Calculated properties

When La6UO12 (R-3) is calculated with r2SCAN, the bulk modulus is 127 GPa. We ran r2SCAN on the (211) surface plane of ReIr7 (Fm-3m) and found that its specific surface energy is 3.07 J/m². We ran r2SCAN on Zr33PdAu11C30 (P31m) and found that its D_calc is 8.67 g/cm3, its cohesive energy of the solid is 6.96 eV per atom and its D(E_F) is 0.30 per eV per atom. When CuSb6O8(SO4)2 (P-1) is calculated with r2SCAN+U+rVV10, the exfoliation energy (E_exf) is 34.5 meV/Å². We ran r2SCAN on Ba3Ni2O6 (I4/mmm) and found that its ΔH_f is -2.05 eV per atom. When the (001) surface plane of La3Ni8P8 (P4/mmm) is calculated with r2SCAN (remark: on (001), nearest to P), the r2SCAN activation energy for H2S dissociation from the gas phase is 0.33 eV, the dissociation barrier of adsorbed H2S (r2SCAN) is 0.44 eV and the r2SCAN TS energy for H2S dissociation relative to the gas-phase molecule and clean surface is 0.33 eV. When Sr2Cd2As3 (C2/m) is calculated with r2SCAN+rVV10, the rigidity modulus is 32 GPa and the Young's modulus E is 81 GPa. When ScTi4N4 (C2/m) is calculated with r2SCAN, the ΔH_f is -1.84 eV per atom. We ran HSE06 on CsIn2Te4 (C2/m) and found that its theoretical minimum direct energy gap is 1.61 eV. When LaTh3Ru4 (P21/m) is calculated with r2SCAN, the mean atomic volume is 22.5 Å³/atom. When the (01-12) surface of GeTe2 (P-3m1) is calculated with r2SCAN+rVV10, the work function Φ is 5.18 eV. When C15b ZrCu5 is calculated with r2SCAN, the rigidity modulus is 66 GPa and the Young's modulus E is 173 GPa. When Hf6N5 (C2/m) is calculated with r2SCAN, the bulk modulus is 250 GPa. When InNbTe2 (P-6m2) is calculated with r2SCAN+rVV10, the D_calc is 7.36 g/cm3, the signed distance to the hull of all other phases (positive above) is 91 meV per atom, the cohesive energy of the solid is 4.00 eV per atom and the D(E_F) is 0.32 per eV per atom. We ran r2SCAN+rVV10 on BaLa7As6TeS (Pmmm) and found that its ΔH_f is -1.91 eV per atom. When Ba2ZnTeO6 (Fm-3m) is calculated with DD-r2SCANH with spin-orbit coupling, the energy by which the lowest direct gap exceeds the band gap with the DD-r2SCANH functional is 0.00 eV. When the (0001) surface plane of La2Ni3 (R-3m) is calculated with RPBE, the ΔE_N (RPBE) is -1.74 eV. We ran r2SCAN on V4WC4 (P21/c) and found that its ΔH_f is -0.52 eV per atom. When NiMnIn2O6 (P21/c) is calculated with r2SCAN+U, the rigidity modulus is 87 GPa and the Young's modulus E is 227 GPa. We ran r2SCAN on the (103) surface plane of Mo3OsPt2 (P4/mmm) and found that its r²SCAN adsorption energy of H2O is -0.78 eV, its r²SCAN adsorption energy of NH3 is -1.14 eV and its r2SCAN adsorption energy difference (H2O minus NH3) is 0.36 eV. When MoFe17NiAs10 (P2) is calculated with r2SCAN (remark: the magnetic order is undecided), the largest local moment is 2.95 μB, the magnetization is 1.33 T, the absolute DOS spin polarization at E_F is 24 % and the energy of the lowest non-ferromagnetic order relative to the ferromagnetic state is 0.0 meV per magnetic atom. We ran HSE06 on Cs2CaCl4 (Pnma) and found that its theoretical E_gap is 6.06 eV. When Cs2Cd3S4 (Ibam) is calculated with r2SCAN, the theoretical E_gap is 2.31 eV. When the (10-11) surface of Nb6Ni16Ge3As4 (R-3m) (no spin) is calculated with r2SCAN, the specific surface energy is 1.73 J/m².